Within PBEsol, a neutral Pd vacancy (site 1 of 4) in Nb2VPd9 [P4/mmm] (24-atom cell, from the pure elements) is found to have a formation energy of 2.42 eV.
A neutral F vacancy in KTe3O6F [R-3] (44-atom cell, from the pure elements) was studied in r2SCAN+D4 (remark: doubtful: it includes the strain energy of another functional's geometry), where its formation energy equals 4.66 eV.
Within HSE06, a neutral B-on-Co antisite (B_Co) in Co6Sc2B [Fm-3m] (vs. pure elements, 36 atoms/cell) (remark: doubtful: it includes the strain energy of another functional's geometry) is found to have a formation energy of -9.57 eV.
A neutral F interstitial in SrCoAsO6 [P312] (27-atom cell, from the pure elements) was studied in HSE06, where its formation energy equals -2.48 eV.
The neutral Ga vacancy (V_Ga) (site 1 of 3) in Al2Ga5PAs6 [I-4m2] (vs. pure elements, 28 atoms/cell) was studied in r2SCAN, where its formation energy equals 3.94 eV.
A neutral C-on-N antisite (C_N) (next to 2 Hf and 4 Nb) in Nb3HfC2N2 [Cm] (vs. pure elements, 32 atoms/cell) was studied in WC (remark: doubtful: it includes the strain energy of another functional's geometry), where its formation energy equals 2.09 eV.
Within r2SCAN, a neutral Cu vacancy (6-fold site) in Hf3Cu6Ga5 [C2/m] (28-atom cell, from the pure elements) is found to have a formation energy of 0.91 eV.
A neutral Sc self-interstitial (Sc_i) in Cu5Ni5Sc2 [Pmmm] (vs. pure elements, 24 atoms/cell) was studied in r2SCAN, where its formation energy equals 0.87 eV.
Within r2SCAN, the neutral Si vacancy (V_Si) in SiSn [Fmmm] (tin-rich, 32 atoms/cell) is found to have a formation energy of 1.38 eV.
Within r2SCAN, the neutral Ba vacancy (V_Ba) in TaCaBa2O6 [C2/m] (vs. pure elements, 30 atoms/cell) is found to have a formation energy of 9.83 eV.
Within HSE06, the neutral O vacancy (V_O) (3-fold site) in a sheet of AgSeO3 (vs. pure elements, 20 atoms/cell) (remark: doubtful: it includes the strain energy of another functional's geometry) is found to have a formation energy of -1.52 eV.
The neutral Se vacancy (V_Se) (site 1 of 6) in Hf5S2Se6Te2 [P3m1] (vs. pure elements, 45 atoms/cell) was studied in SevenNet-0 (machine-learned potential) (remark: doubtful: it includes the strain energy of another functional's geometry), where its formation energy equals 2.89 eV.
A neutral La-on-Cu antisite in LaY2Cu2Al7 [C2/m] (36-atom cell, from the pure elements) was studied in r2SCAN, where its formation energy equals 3.30 eV.
A neutral Co-on-Nb antisite (Co_Nb) in Co4NbTa [P-6m2] (vs. pure elements, 36 atoms/cell) was studied in r2SCAN, where its formation energy equals 0.09 eV.
The neutral Cd vacancy (V_Cd) (next to 3 O and 1 S) in Cd2OS [P3m1] (vs. pure elements, 36 atoms/cell) was studied in AM05, where its formation energy equals 3.65 eV.
Within r2SCAN+rVV10, the neutral Pt vacancy (V_Pt) (site 4 of 4) in Pt4S3Te5 [P3m1] (vs. pure elements, 36 atoms/cell) is found to have a formation energy of 3.12 eV.